[TASK] C on O's site near the interface of amorphous SiO2 on amorphous InGaZnO4 (model 2), 3.7 Å into the amorphous InGaZnO4 from interface 1 (remark: one site in one model; the glass itself may hold the carrier; includes a wider rearrangement of the stack; an unsure charge correction; the same calculation in HSE06 missed its lab check): Fermi level above the amorphous InGaZnO₄ VBM at which charge states +6 and +4 have equal formation energy = 2.42 eV
[HISS] O_i point defect near the interface of a-Al₂O₃ on a-InGaZnO₄, amorphous Al₂O₃ layer, 0.9 Å away from interface 2, bonded to 2 oxygen when the charge is +2 and to 3 aluminum when it is -2 (remark: one site in one model; not converged with the cell's size; the same calculation in HSE06 missed its lab check): Fermi level above the amorphous InGaZnO₄ VBM at which charge states 0 and -2 have equal formation energy = 2.83 eV